rev-vdW-DF2 run on Mo2S3Te in P3m1, neutral Mo-on-Te antisite, 24-atom cell finished: largest local spin magnetic moment μ_spin = 1.304 μB